First-principles data

Ba₂ZnSn (No. 11), (0 1 0) face, 7.2 Å film / PET-OMat-S (machine-learned potential) / surface energy per unit area 0.44 J/m2
Pd₅Ni (No. 123), (1 1 0) face, 3.8 Å film / EAM (force field) / surface energy per unit area 1.68 J/m2
Cu₈Sb (No. 139), (1 1 0) face, 11.0 Å film / hybrid DFT (HSE06) (remark: doubtful: it includes the strain energy of another functional's geometry) / surface energy per unit area 1.49 J/m2
LiMgCl₂Br (No. 11), (0 0 1) face, 9.0 Å film / SG4 / surface energy per unit area 0.20 J/m2
RbAgO2 (Cmcm), (100) surface, 9.3 Å film / HISS (remark: doubtful: it includes the strain energy of another functional's geometry) / surface energy per unit area 0.18 J/m2
Hf₄CuGa (No. 124), (1 0 1) face, 4.0 Å film / r2SCAN+SOC (remark: doubtful: it includes the strain energy of another functional's geometry) / surface energy per unit area 1.95 J/m2
CsPbBr3 (Cmcm), (100) surface, 4.5 Å film / DFT (LDA) (remark: doubtful: it includes the strain energy of another functional's geometry) / surface energy per unit area 0.19 J/m2
Cu₂Ni₃Sn₂ (No. 8), (0 1 0) face, 5.8 Å film / DFT-PBEsol / surface energy per unit area 1.25 J/m2
Rh2PdSi2 (P4/mbm), (101) surface, 10.3 Å film / SevenNet-0 (machine-learned potential) / surface energy per unit area 1.27 J/m2
PtNi₂Cu₅ (No. 139), (1 0 0) face, 7.2 Å film / EAM (force field) / surface energy per unit area 1.88 J/m2
Ca₂PtAu (No. 11), (0 1 0) face, 6.6 Å film / r2SCAN+SOC (remark: doubtful: it includes the strain energy of another functional's geometry) / surface energy per unit area 0.95 J/m2
Ti₂RuB₂ (No. 127), (1 0 0) face, 5.8 Å film / DFT-PBEsol / surface energy per unit area 3.81 J/m2